DFT results

Task: estimate the B2GP-PLYP-D3(BJ)//ωB97X-D3(BJ) result for the gas-phase ion-pair formation e⁻ + Au(PF3) → Au⁺ + PF3⁻ + e⁻ (remark: not checked against measurements).
Answer: thermodynamic threshold (T = 0 K) 10.37 eV

Q: What does B2GP-PLYP-D3(BJ)//ωB97X-D3(BJ) give for CBr⁺ formation from gas-phase CBrI (e⁻ + CBrI → CBr⁺ + I + 2e⁻) (remark: this method's mean absolute error is over its lab check's limit)?
A: The thermodynamic threshold (T = 0 K) is 10.71 eV.

Q: What does B2GP-PLYP-D3(BJ)//ωB97X-D3(BJ) give for the gas-phase dissociative ionization e⁻ + WO2(OEt)2 → WO(OEt)2⁺ + O + 2 e⁻ (remark: not checked against measurements)?
A: The thermodynamic threshold (T = 0 K) is 14.05 eV.

Task: estimate the r2SCAN-D4//ωB97X-D3(BJ) result for the process e⁻ + TeCl(NH₂) → TeCl⁻ + NH₂ (DEA, gas phase) (remark: not checked against measurements).
Answer: thermodynamic threshold (T = 0 K) -0.01 eV

Task: estimate the ωB97M-V//ωB97X-D3(BJ) result for the gas-phase ion-pair formation e⁻ + GaH(NEtMe) → GaH⁻ + NEtMe⁺ (rearranged) + e⁻ (remark: not checked against measurements).
Answer: thermodynamic threshold (T = 0 K) 6.65 eV

Task: estimate the r2SCAN-D4//ωB97X-D3(BJ) result for Pt(CO)₂⁺ formation from gas-phase PtCl(CO)₂ (e⁻ + PtCl(CO)₂ → Pt(CO)₂⁺ + Cl + 2e⁻) (remark: not checked against measurements).
Answer: thermodynamic threshold (T = 0 K) 11.61 eV

Task: estimate the B2GP-PLYP-D3(BJ)//ωB97X-D3(BJ) result for the gas-phase dissociative ionization e⁻ + TeMe(SMe) → Te(SMe) + CH3⁺ + 2 e⁻ (remark: not checked against measurements).
Answer: thermodynamic threshold (T = 0 K) 11.85 eV

Task: estimate the PBE0-D3(BJ)//ωB97X-D3(BJ) result for the gas-phase dissociative ionization e⁻ + Fe(acac) → Fe⁺ + acac + 2 e⁻ (acac: acetylacetonato) (remark: not checked against measurements; a ground state's spin is unsure).
Answer: thermodynamic threshold (T = 0 K) 11.19 eV

Task: estimate the PBE0-D3(BJ)//ωB97X-D3(BJ) result for the gas-phase dissociative ionization e⁻ + InMeBr2 → InBr2 + CH3⁺ + 2 e⁻ (remark: not checked against measurements).
Answer: thermodynamic threshold (T = 0 K) 12.48 eV

Task: estimate the ωB97M-V//ωB97X-D3(BJ) result for the gas-phase dissociative electron attachment e⁻ + GeCl4 → GeCl3 + Cl⁻ (remark: not checked against measurements).
Answer: thermodynamic threshold (T = 0 K) 0.18 eV

Task: estimate the CCSD(T)//ωB97X-D3(BJ) result for the gas-phase dissociative ionization e⁻ + ZnH(OiPr) → Zn(OiPr)⁺ + H + 2 e⁻ (remark: not checked against measurements).
Answer: thermodynamic threshold (T = 0 K) 11.47 eV

Task: estimate the ωB97M-V//ωB97X-D3(BJ) result for the gas-phase dissociative electron attachment e⁻ + SiMe3(NEt2) → SiMe2(NEt2)⁻ + CH3 (remark: not checked against measurements).
Answer: thermodynamic threshold (T = 0 K) 3.01 eV

Q: What does B2GP-PLYP-D3(BJ)//ωB97X-D3(BJ) give for the gas-phase dissociative ionization e⁻ + AsH2(vinyl) → AsH2⁺ + C2H3 + 2 e⁻ (remark: not checked against measurements)?
A: The thermodynamic threshold (T = 0 K) is 12.37 eV.

Task: estimate the r2SCAN-D4//ωB97X-D3(BJ) result for the gas-phase ion-pair formation e⁻ + SiMe2(vinyl) → SiMe2⁺ + C2H3⁻ + e⁻ (remark: not checked against measurements).
Answer: thermodynamic threshold (T = 0 K) 10.27 eV

Q: What does B2GP-PLYP-D3(BJ)//ωB97X-D3(BJ) give for the gas-phase dissociative ionization e⁻ + SiCl(NH2)3 → SiCl(NH2)2 + NH2⁺ + 2 e⁻ (remark: not checked against measurements)?
A: The thermodynamic threshold (T = 0 K) is 15.79 eV.

Task: estimate the PBE0-D3(BJ)//ωB97X-D3(BJ) result for the gas-phase dissociative electron attachment e⁻ + MoCl3(OiPr) → MoCl2(OiPr)⁻ + Cl (remark: not checked against measurements).
Answer: thermodynamic threshold (T = 0 K) 1.81 eV

Task: estimate the PBE0-D3(BJ)//ωB97X-D3(BJ) result for the gas-phase dissociative ionization e⁻ + InMe3(NCMe) → InMe2(NCMe)⁺ + CH3 + 2 e⁻ (NCMe: acetonitrile) (remark: not checked against measurements).
Answer: thermodynamic threshold (T = 0 K) 7.46 eV

Q: What does ωB97M-V//ωB97X-D3(BJ) give for the gas-phase dissociative electron attachment e⁻ + IrCp(C2H4) → Ir(C2H4) + Cp⁻ (remark: not checked against measurements)?
A: The thermodynamic threshold (T = 0 K) is 2.06 eV.

Task: estimate the B2GP-PLYP-D3(BJ)//ωB97X-D3(BJ) result for F⁻ formation from gaseous SiHFClI by electron-induced ion-pair dissociation, leaving SiHClI⁺ (remark: not checked against measurements).
Answer: thermodynamic threshold (T = 0 K) 10.57 eV

Task: estimate the r2SCAN-D4//ωB97X-D3(BJ) result for the gas-phase dissociative ionization e⁻ + GeCl(OH) → Ge(OH) + Cl⁺ + 2 e⁻ (remark: not checked against measurements).
Answer: thermodynamic threshold (T = 0 K) 17.36 eV

Task: estimate the ωB97M-V//ωB97X-D3(BJ) result for the gas-phase electron-impact dissociative ionization GeH₂Cl + e⁻ → Cl⁺ + GeH₂ + 2e⁻ (remark: not checked against measurements).
Answer: thermodynamic threshold (T = 0 K) 15.96 eV

Task: estimate the B2GP-PLYP-D3(BJ)//ωB97X-D3(BJ) result for the gas-phase dissociative ionization e⁻ + iPr-fmd → (CH3)2CHNCHNC(CH3)2 + H⁺ + 2 e⁻ (parent molecule: the neutral radical of the N,N'-diisopropylformamidinato ligand) (remark: not checked against measurements).
Answer: thermodynamic threshold (T = 0 K) 14.85 eV

Q: What does CCSD(T)//ωB97X-D3(BJ) give for the gas-phase ion-pair formation e⁻ + tBuCHO → tBu⁺ + HCO⁻ + e⁻ (parent molecule: 2,2-dimethylpropanal) (remark: not checked against measurements)?
A: The thermodynamic threshold (T = 0 K) is 9.95 eV.

Q: What does CCSD(T)//ωB97X-D3(BJ) give for the gas-phase dissociative electron attachment e⁻ + SnMe(OMe) → SnMe⁻ + OCH3 (remark: not checked against measurements)?
A: The thermodynamic threshold (T = 0 K) is 2.53 eV.

Q: What does ωB97M-V//ωB97X-D3(BJ) give for CrOCl⁺ formation from gas-phase CrOCl₂ (e⁻ + CrOCl₂ → CrOCl⁺ + Cl + 2e⁻) (remark: not checked against measurements; a ground state's spin is unsure)?
A: The thermodynamic threshold (T = 0 K) is 12.83 eV.

Task: estimate the PBE0-D3(BJ)//ωB97X-D3(BJ) result for Cl⁻ formation from gaseous TiCl₄(PH₃) by electron-induced ion-pair dissociation, leaving TiCl₃(PH₃)⁺ (remark: not checked against measurements).
Answer: thermodynamic threshold (T = 0 K) 7.24 eV

Task: estimate the CCSD(T)//ωB97X-D3(BJ) result for dissociative electron attachment to gas-phase SiHFBrI yielding Br⁻ and SiHFI (remark: not checked against measurements).
Answer: thermodynamic threshold (T = 0 K) 0.71 eV

Q: What does ωB97M-V//ωB97X-D3(BJ) give for the gas-phase ion-pair formation e⁻ + SnFBr2 → SnFBr⁺ + Br⁻ + e⁻ (remark: not checked against measurements)?
A: The thermodynamic threshold (T = 0 K) is 8.08 eV.

Q: What does B2GP-PLYP-D3(BJ)//ωB97X-D3(BJ) give for F⁻ formation from gaseous SO₂F by electron-induced ion-pair dissociation, leaving SO₂⁺ (remark: not checked against measurements)?
A: The thermodynamic threshold (T = 0 K) is 10.60 eV.

Q: What does B2GP-PLYP-D3(BJ)//ωB97X-D3(BJ) give for the gas-phase ion-pair formation e⁻ + AsCl2(NEt2) → AsCl(NEt2)⁺ + Cl⁻ + e⁻ (remark: not checked against measurements)?
A: The thermodynamic threshold (T = 0 K) is 6.30 eV.

Task: estimate the CCSD(T)//ωB97X-D3(BJ) result for the gas-phase dissociative electron attachment e⁻ + C2H5Br → C2H5 + Br⁻ (parent molecule: bromoethane) (remark: not checked against measurements).
Answer: thermodynamic threshold (T = 0 K) -0.32 eV

Task: estimate the CCSD(T)//ωB97X-D3(BJ) result for non-resonant production of the Pb⁺/Br⁻ ion pair by electron impact on gaseous PbBr (remark: not checked against measurements).
Answer: thermodynamic threshold (T = 0 K) 6.49 eV